HSE06 predicts that Cd substituting for Pd in Hf3Pd3Zn2 (P63/mcm) (1 in 12) has an electronic density of states near the Fermi level (within about 0.4 eV) of 0.479 states/eV per atom.
TASK gives Mg₂Pd₉W (P4/mmm) an electronic density of states near the Fermi level (within about 0.4 eV) of 0.584 states/eV per atom.
HSE06 gives TiRuAl5 (P4/mmm) an electronic density of states near the Fermi level (within about 0.4 eV) of 0.322 states/eV per atom.
HSE06 predicts that Pt incorporated on the In sublattice in InPd₃ (Pm3̄m) (dopant: Pt, 25%) has an electronic density of states near the Fermi level (within about 0.4 eV) of 0.588 states/eV per atom.
HISS predicts that Cd substituting for In in ZnIn2 (Fm-3m) (1 in 16) (remark: doubtful) has an electronic density of states near the Fermi level (within about 0.4 eV) of 0.295 states/eV per atom.
HSE12s predicts that a neutral Sn vacancy (site 2 of 4) in Sn4GeSi9 (Cm) (42-atom cell) has an electronic density of states near the Fermi level (within about 0.4 eV) of 0.144 states/eV per atom.
SG4 predicts that Sn incorporated on the vanadium sublattice (site 1 of 3) in HfN₇V₃Zr₃ (R3m) (dopant: Sn, 16.7%) has an electronic density of states near the Fermi level (within about 0.4 eV) of 0.471 states/eV per atom.
HSE06 predicts that a neutral Zn-on-Au antisite in Au₄InZn₃ (P4/mmm) (32-atom supercell) has an electronic density of states near the Fermi level (within about 0.4 eV) of 0.201 states/eV per atom.
rev-vdW-DF2 predicts that Cl incorporated on the S sublattice (next to 3 Sn) in S₄Se₄Sn₃W (R3m) (1 out of 8) (remark: doubtful: the average over energy may be far from the value at the Fermi level itself, and can even change the other way) has an electronic density of states near the Fermi level (within about 0.4 eV) of 0.430 states/eV per atom.
HSE06 predicts that K2NaCdF6 (I4/m) (remark: doubtful: the average over energy may be far from the value at the Fermi level itself, and can even change the other way) has an electronic density of states near the Fermi level (within about 0.4 eV) of 0.503 states/eV per atom.
r²SCAN-L predicts that W incorporated on the Ta sublattice in a sheet of PtSe₆Ta₂ (1 out of 6) has an electronic density of states near the Fermi level (within about 0.4 eV) of 0.198 states/eV per atom.
HSE06 gives Mo incorporated on the Ti sublattice in NbSnTi₂ (P4/mmm) (1 out of 16) an electronic density of states near the Fermi level (within about 0.4 eV) of 0.588 states/eV per atom.
r²SCAN gives CrHf₇N₄Zn₄ (Cm) an electronic density of states near the Fermi level (within about 0.4 eV) of 0.385 states/eV per atom, a DOS spin polarization near EF of 4.51 %, a largest local spin magnetic moment μ_spin of 2.261 μ_B and an energy relative to the composition-weighted average of Cr₂ZnN and Hf₂ZnN in their P63/mmc forms of -6.667 meV atom⁻¹.
HSE06 gives MnNb₁₄W (P4/mmm) an electronic density of states near the Fermi level (within about 0.4 eV) of 1.014 states/eV per atom.
r²SCAN predicts that Al₄Co₄Rh₂Ru₂Ta₃Ti (Fmm2) has an electronic density of states near the Fermi level (within about 0.4 eV) of 0.340 states/eV per atom, a DOS spin polarization near EF of 95.08 % and a largest local spin magnetic moment μ_spin of 1.278 μ_B.
mTASK predicts that a neutral Nb vacancy in Al₂NbPd₉ (P4/mmm) (48-atom supercell) (remark: doubtful: the cells may differ in a second way, such as a distortion that only some of them made, so their differences needn't come from the stated change) has an electronic density of states near the Fermi level (within about 0.4 eV) of 0.472 states/eV per atom.
r²SCAN+SOC predicts that RuPt4Al2 (I4mm) has an electronic density of states near the Fermi level (within about 0.4 eV) of 0.743 states/eV per atom.
optB86b-vdW predicts that beta-CuPd (remark: doubtful: the average over energy may be far from the value at the Fermi level itself, and can even change the other way) has an electronic density of states near the Fermi level (within about 0.4 eV) of 1.142 states/eV per atom.
SOGGA predicts that Co₆GaInSc₄ (P3̄m1) (remark: doubtful) has an electronic density of states near the Fermi level (within about 0.4 eV) of 1.149 states/eV per atom, a DOS spin polarization near EF of -23.34 % and a largest local spin magnetic moment μ_spin of 0.343 μ_B.
r²SCAN predicts that As incorporated on the Si sublattice in A15 Nb₃Si (Pm3̄n) (1 out of 8) has an electronic density of states near the Fermi level (within about 0.4 eV) of 0.992 states/eV per atom.
r²SCAN gives a neutral Sn vacancy (next to 4 Si) in CSi₄Sn (Cm) (36-atom supercell) an electronic density of states near the Fermi level (within about 0.4 eV) of 0.205 states/eV per atom.
AM05 predicts that SSc₆Se₇Y (P4̄m2) (middle pair) has an electronic density of states near the Fermi level (within about 0.4 eV) of 0.508 states/eV per atom.
TASK predicts that Co₂PdSc₃ (P4/mmm) has an electronic density of states near the Fermi level (within about 0.4 eV) of 0.353 states/eV per atom, a DOS spin polarization near EF of 37.74 % and a largest local spin magnetic moment μ_spin of 1.360 μ_B.
LDA predicts that Ni4In2Sn5Bi (P-42m) has an electronic density of states near the Fermi level (within about 0.4 eV) of 0.434 states/eV per atom.
rev-vdW-DF2 predicts that NbS₄Se₄W₃ (P6̄m2) has an electronic density of states near the Fermi level (within about 0.4 eV) of 0.248 states/eV per atom.
HSE06 predicts that Y2Pt2In3 (C2/m) has an electronic density of states near the Fermi level (within about 0.4 eV) of 0.511 states/eV per atom.
PBEsol gives Ca₂NiRh₃ (R3̄m) an electronic density of states near the Fermi level (within about 0.4 eV) of 0.959 states/eV per atom.
HSEsol gives P incorporated on the S sublattice in AuCu₂GaS₄ (I4̄2m) (1 out of 16) an electronic density of states near the Fermi level (within about 0.4 eV) of 0.434 states/eV per atom.
r²SCAN gives P incorporated on the C sublattice in AlCSc₂Zr (P4/mmm) (1 out of 6) an electronic density of states near the Fermi level (within about 0.4 eV) of 0.412 states/eV per atom.
r²SCAN gives Y incorporated on the Pd sublattice in In₃Pd₂ (P3̄m1) (dopant: Y, 8.33%) an electronic density of states near the Fermi level (within about 0.4 eV) of 0.312 states/eV per atom.
HSE06 predicts that a neutral Ba vacancy (4-fold site) in Ba₈IrO₂ (P1̄) (33-atom supercell) has an electronic density of states near the Fermi level (within about 0.4 eV) of 0.702 states/eV per atom.
HSE12s predicts that the neutral Sr self-interstitial in Ba₂CuSr₂ (P4/mmm) (30-atom supercell) (remark: doubtful: the cell, or its vacuum, may be too small for this result) has an electronic density of states near the Fermi level (within about 0.4 eV) of 1.124 states/eV per atom.